{"formula": "BeLiP", "sg": "P4/nmm", "xc": "r2SCAN+rVV10", "E_form [eV/atom]": -0.66}
{"formula": "Al₃Li₂AsO₈", "sg": "R3̄m", "xc": "r²SCAN", "E_form [eV/atom]": -2.65}
{"formula": "antifluorite Cu₂Te", "xc": "HSE06+D3", "E_form [eV/atom]": -0.04, "lab value": "Cu2Te (phase not stated): formation enthalpy = -10 kcal/mol (298 K)"}
{"formula": "Ho₂O₂Se", "sg": "P3̄m1", "xc": "r²SCAN", "E_form [eV/atom]": -3.46}
{"formula": "PdCaH₂", "sg": "P4/mmm", "xc": "r2SCAN+rVV10", "E_form [eV/atom]": -0.61}
{"formula": "Be3Te2Cl2", "sg": "I-42d", "xc": "r2SCAN+rVV10", "E_form [eV/atom]": -0.94}
{"formula": "Al₄LaBa", "sg": "P6/mmm", "xc": "r²SCAN", "E_form [eV/atom]": -0.39}
{"formula": "PdK₂F₄", "sg": "P4/mmm", "case": "no spin", "xc": "r2SCAN+rVV10", "E_form [eV/atom]": -2.40}
{"formula": "ScCs₃ICl₅", "sg": "Cc", "xc": "r2SCAN+rVV10", "E_form [eV/atom]": -2.34}
{"formula": "rhombohedral TiBaO₃", "xc": "r2SCAN+rVV10", "E_form [eV/atom]": -3.49, "lab value": "TiBaO3 (P4mm): formation enthalpy = -1659.8 kJ/mol (298 K)"}
{"formula": "Y₂CI₂", "sg": "P3̄m1", "xc": "HSE", "E_form [eV/atom]": -1.15}
{"formula": "γ-InSe", "sg": "R3m", "xc": "r2SCAN+rVV10", "E_form [eV/atom]": -0.65, "lab value": "formation enthalpy = -118 kJ/mol (rhombohedral, 298 K)"}